Computed values

wurtzite-type Al$_{0.67}$Sc$_{0.33}$N with lanthanum substituted on 4.17% of the cation sites, unstressed, one Al$_{30}$Sc$_{16}$La$_2$N$_{48}$ SQS, uniform polarity inversion across the flat-layer hexagonal state
functional: r2SCAN
remark: the same calculation in r2SCAN+rVV10 missed its lab check; real films switch at far lower fields
intrinsic switching field from the maximum slope of the energy path, forward: 16.0 MV/cm
intrinsic coercive field from the maximum slope of the switching path, backward: 17.6 MV/cm